Q: What does r2SCAN give for rhombohedral Hf$_{2}$V$_{4}$H$_{11}$ [R3]?
A: The magnetization M is 0.0 μ_B/atom.

Task: estimate the r2SCAN+U result for huntite-type YFe3(BO3)4 [R32].
Answer: cell volume per atom 10 Å³/atom

Task: estimate the r2SCAN result for cubic LiCaGdSn [F$\bar{4}$3m].
Answer: enthalpy of formation -0.5 eV/atom

Task: estimate the r2SCAN result for monoclinic Er$_{11}$Au$_{3}$ [P2$_{1}$/m].
Answer: volumetric mass density 10.60 g/cm3 and N(E$_{F}$) 0.90 per eV per atom

Q: What does PBE give for tetragonal Ca$_{5}$Sb$_{3}$ [I4/mcm]?
A: The magnetization M is 0.1 μ_B/atom.

Q: What does PBE give for cubic Gd$_{4}$Mg$_{5}$Ag$_{7}$ [P$\bar{4}$3m]?
A: The magnetization M is 1.9 μ_B/atom.

Q: What does r2SCANh give for tetragonal ordered BeGe$_{0.5}$Si$_{0.5}$N$_{2}$ [I$\bar{4}$2m]?
A: The calculated minimum vertical gap between the valence and conduction bands is 4.58 eV, the volumetric mass density is 4.19 g/cm3 and the energy relative to the most stable decomposition products is 6 meV atom⁻¹.

Q: What does derived from diffusion Monte Carlo on cohesion (with LDA's fixed nodes, against r2SCAN+rVV10) give for SiS2-type BeBr$_{2}$?
A: The cohesive-energy reduction from diffusion quantum Monte Carlo is 0.12 eV/atom.

Q: What does r2SCAN give for tetragonal Sr$_{2}$MgIrO$_{6}$ [I4/m]?
A: The largest site-resolved magnetic moment is 1.11 μB and the saturation magnetization is 0.00 T.

Task: estimate the r2SCAN result for InSiS3 [R-3] (no spin).
Answer: cell volume per atom 23 Å³/atom

Q: What does r2SCAN+U give for tetragonal Mn$_{2}$FeO$_{6}$ [P$\bar{4}$2$_{1}$m]?
A: The cell volume per atom is 9 Å³/atom.

Q: What does r2SCAN give for rhombohedral MnUF$_{6}$ [R$\bar{3}$]?
A: The cell volume per atom is 18 Å³/atom.

Q: What does r2SCAN+rVV10 give for monoclinic NaTiF$_{4}$ [P2$_{1}$/c]?
A: The largest site-resolved magnetic moment is 0.68 μB, the saturation magnetization is 0.00 T and the energy of the lowest non-ferromagnetic order relative to the ferromagnetic state is -4 meV per magnetic atom.

Task: estimate the r2SCAN result for Ta3Fe2Si3 [Cmcm] (no spin).
Answer: enthalpy of formation -0.5 eV/atom

Task: estimate the HSE06 result for cubic Li$_{2}$CuAs [F$\bar{4}$3m].
Answer: calculated minimum vertical gap between the valence and conduction bands 1.45 eV

Q: What does r2SCAN+rVV10 give for orthorhombic RbKNaTe$_{3}$ [Amm2]?
A: The magnetization M is 0.0 μ_B/atom.

Q: What does r2SCAN give for tetragonal Y$_{2}$Rh$_{3}$PtSi$_{4}$ [P4/nmm]?
A: The cell volume per atom is 16 Å³/atom.

Task: estimate the DD-RSH-CAM with spin-orbit coupling result for inverse spinel MgIn$_{2}$S$_{4}$ [Imma].
Answer: calculated electronic band gap 2.4 eV

Q: What does r2SCAN+rVV10 give for trigonal LaAlTeO$_{6}$ [P$\bar{3}$1c]?
A: The calculated minimum vertical gap between the valence and conduction bands is 4.67 eV.

Task: estimate the r2SCAN+U result for Mn2FeSiO5 [P-1].
Answer: largest site-resolved magnetic moment 4.18 μB, saturation magnetization 0.00 T and energy of the lowest non-ferromagnetic order relative to the ferromagnetic state -54 meV per magnetic atom

Q: What does HSE06 give for tetragonal LaOCl [P4/nmm]?
A: The calculated electronic band gap is 5.8 eV.

Task: estimate the r2SCAN+U result for monoclinic CuCoF$_{6}$ [C2].
Answer: cell volume per atom 11 Å³/atom

Q: What does DD-r2SCANH with spin-orbit coupling give for PTeO3F3 [P21/c]?
A: The calculated electronic band gap is 8.1 eV.

Task: estimate the LDA result for KLi2Be3P3 [P63/mmc] (compare: mixture).
Answer: volume V calculated within the local density approximation (LDA) 14.99 Å³/atom and formation energy in the local density approximation -0.541 eV/atom